Simulation summary

1. Pd5Se [#12], (010) face, film 4.3 angstroms in thickness: r2SCAN+D3(BJ) work function 4.90 eV
2. W3Cr2 [P4/mmm], (001) surface, 7.6 Å film: HSEsol work function 4.44 eV
3. PdRhY2 [#225], (110) face, film 7.3 angstroms in thickness: PBEsol work function 3.57 eV
4. TaVB4 [P6/mmm], (11-20) surface, 4.6 Å film: optPBE-vdW work function 5.45 eV
5. Ti5C4O [Immm], (001) surface, 7.6 Å film: PBEsol work function 3.65 eV
6. FeGaAl [I4mm], (110) surface, 10.7 Å film: MGGAC work function 4.47 eV
7. HfScP2 [#141], (110) face, film 5.5 angstroms in thickness: PBEsol work function 4.02 eV
8. NiIr2Ca2 [#71], (100) face, film 8.7 angstroms in thickness: v2-sregTM work function 3.36 eV